DFT results

CdTe [F-43m], in tension along [100], other stresses relaxed; r2SCAN (remark: past the first instability in r2SCAN); Cd-Te bond length (most elongated bond of this type) under a tensile strain of 47.5%: 3.136 Å